DFT results

r²SCAN+rVV10 with HSE06 band edges predicts that SiC (110) (F-43m) grown on trigonal BaMg2P2 (0001) has a valence-band offset (SiC minus BaMg2P2) of 0.462 eV and a conduction-band offset (SiC minus BaMg2P2) of 0.929 eV.
r²SCAN+rVV10 gives a trigonal HfTe2 (0001)/cubic TaIr3 (111) stack a work of separation of 1.44 J m-2, a minimum distance across the interface d_min of 2.67 Å and a contact potential difference Φ(HfTe2) − Φ(TaIr3) of -0.375 eV.
r²SCAN+rVV10 predicts that a hexagonal Cr2AlC (0001)/cubic LaZn (110) stack has a work of separation of 3.20 J m-2, a minimum distance across the interface d_min of 2.41 Å and a contact potential difference Φ(Cr2AlC) − Φ(LaZn) of 1.60 eV.
r²SCAN+rVV10 predicts that a cubic Cu (111)/cubic SrS (100) stack has a minimum distance across the interface d_min of 2.40 Å and an interface dipole (ID) of 2.38 eV.
r²SCAN+rVV10 predicts that a cubic PtAl (110)/orthorhombic SrZrO3 (001) stack has a minimum distance across the interface d_min of 1.74 Å and an interface dipole (ID) of 1.76 eV.
r²SCAN+rVV10 predicts that a hexagonal Pd2Si (11-21)/orthorhombic Mg2PN3 (100) stack has a minimum distance across the interface d_min of 1.79 Å and an interface dipole (ID) of 2.26 eV.
r²SCAN+rVV10 gives an orthorhombic Co2Si (100)/orthorhombic K2S3 (010) stack, fit 2 a minimum distance across the interface d_min of 2.11 Å and an interface dipole (ID) of 0.307 eV.
r²SCAN+rVV10 gives a rhombohedral Sr2NI (0001)/monoclinic In2Ge2O7 (110) stack a work of separation of 0.309 J m-2, a minimum distance across the interface d_min of 3.10 Å and an interface dipole (ID) of -1.21 eV.
r²SCAN+rVV10 with HSE06 band edges predicts that hexagonal AlN (10-10) grown on monoclinic MgWO4 (010) has a valence-band offset (AlN minus MgWO4) of 2.40 eV and a conduction-band offset (AlN minus MgWO4) of 3.23 eV.
r²SCAN+rVV10 gives a tetragonal In (001)/trigonal PtS2 (0001) stack (remark: this method failed a lab check: work of separation) a work of separation of 0.523 J m-2.
r²SCAN+rVV10 gives Pnma GaO2H(100) on P4/nmm BaHCl(001) a work of separation of 0.631 J m-2, a minimum distance across the interface d_min of 2.67 Å and an interface dipole (ID) of 0.0932 eV.
r²SCAN+rVV10 predicts that a tetragonal OsAl2 (001)/tetragonal HfO2 (001) stack has a work of separation of 2.06 J m-2, a minimum distance across the interface d_min of 1.82 Å and an interface dipole (ID) of -0.767 eV.